Calculated properties

When ErFO (P4/nmm) is calculated with SOGGA, the maximum local spin moment is 2.863 Bohr magnetons. When BaNiZnCl6 (P312) is calculated with LDA, the maximum local spin moment is 1.396 Bohr magnetons. When Br3RbV (P63/mmc) is calculated with mTASK (remark: not the ground state), the maximum local spin moment is 2.833 Bohr magnetons. In experiments on it, the ordered moment is 1.5 μB (hexagonal, for V, extrapolated to 0 K). We ran r2SCAN+SOC on Ba2VO4 (I4/mmm) and found that its maximum local spin moment is 0.972 Bohr magnetons and its maximum absolute local orbital moment is 0.023 Bohr magnetons. When FeNbO4 (Pnc2) is calculated with r2SCAN (remark: not the ground state), the maximum local spin moment is 4.053 Bohr magnetons. When Cu2NiO4Pb (P2/m) (at the lattice parameters of Cu2NiSnO4) is calculated with HSE06, the maximum local spin moment is 1.726 Bohr magnetons. We ran LDA on CrF5Rb2 (P4/mmm) ((001) in-plane biaxial strain of +3%) and found that its maximum local spin moment is 2.926 Bohr magnetons. We ran MGGAC on Se2V (R3m) (under an applied pressure of 1 GPa) and found that its maximum local spin moment is 1.152 Bohr magnetons.